Calculated properties

[DFT (r2SCAN)] Sc2Hf3ZrC4N2 (Pmma): total magnetic moment per atom = 0.00 Bohr magnetons per atom
[DFT (r2SCAN)] Nb12Al4SiC6P (P-6): total magnetic moment per atom = 0.00 Bohr magnetons per atom
[DFT (r2SCAN)] Mg2Pt2SnO6(OH)4 (R-3): total magnetic moment per atom = 0.00 Bohr magnetons per atom
[DFT (r2SCAN)] La4Pb3 (I-43d): total magnetic moment per atom = 0.00 Bohr magnetons per atom
[DFT (r2SCAN)] ThHf2O6 (P-31m): total magnetic moment per atom = 0.00 Bohr magnetons per atom
[hybrid DFT (HSE06)] RbTaTeO6 (P2/c): total magnetic moment per atom = 0.00 Bohr magnetons per atom
[DFT (r2SCAN)] CaLaNi4 (F-43m): total magnetic moment per atom = 0.00 Bohr magnetons per atom
[DFT (r2SCAN)] Nb3Ni (Pm-3n): total magnetic moment per atom = 0.00 Bohr magnetons per atom
[r2SCAN+rVV10] Co2Sn3Te3 (R32): total magnetic moment per atom = 0.00 Bohr magnetons per atom
[r2SCAN+rVV10] Ag2ZnSnS4 (Pm): total magnetic moment per atom = 0.00 Bohr magnetons per atom
[DFT (r2SCAN)] Lu2Cr3O12 (Fddd): total magnetic moment per atom = 0.00 Bohr magnetons per atom
[DFT (r2SCAN)] FeB-type YCu (Pnma): total magnetic moment per atom = 0.00 Bohr magnetons per atom